BaMoP2O8 (C2/m); DFT-r2SCAN; E_form: -2.60 eV/atom
NiAs-type rhodium monotelluride; r2SCAN+rVV10; E_form: -0.35 eV/atom
SnSiS3 (Pna2_1); r2SCAN+rVV10; E_form: -0.62 eV/atom
ZrGeO4 (I41/a); DFT-r2SCAN; E_form: -2.80 eV/atom
GaPdBa (P2_13); DFT-r2SCAN; E_form: -0.70 eV/atom
AlReO4 (C2/m); DFT-PBE; E_form: -2.14 eV/atom
Ta2Ti5C2N6 (C2/m); DFT-r2SCAN; E_form: -1.49 eV/atom
RhTc (P-6m2); r2SCAN+rVV10; E_form: -0.13 eV/atom
BiCs6Te (Amm2); rev-vdW-DF2; E_form: -0.53 eV/atom
LiSiBO4 (C222_1); DFT-r2SCAN; E_form: -2.75 eV/atom
Y2CaS3 (I4/mmm); DFT-r2SCAN; E_form: -2.32 eV/atom
KInO2 (R-3m); DFT-r2SCAN; E_form: -1.82 eV/atom
IrCuAs4 (P2/m); r2SCAN+rVV10; E_form: -0.20 eV/atom
LaMgNi (P-62m); DFT-r2SCAN; E_form: -0.22 eV/atom
Ba2CdAs2 (Pmmn); DFT-r2SCAN; E_form: -1.13 eV/atom
GaYbSiH (P3m1); DFT-r2SCAN; E_form: -0.49 eV/atom